Calculated properties

Ru3Rh2Co7 (P3m1) by MACE-MPA-0 (machine-learned potential) -> incompressibility 225 GPa
Fr2KI3 (P-3m1) by DFT-r2SCAN -> incompressibility 10 GPa
Co4Pt3Pd (P4/mmm) by DFT-PBEsol -> incompressibility 243 GPa
CoRuPt2Ni6Al6 (Imm2) by MACE-MPA-0 (machine-learned potential) -> incompressibility 177 GPa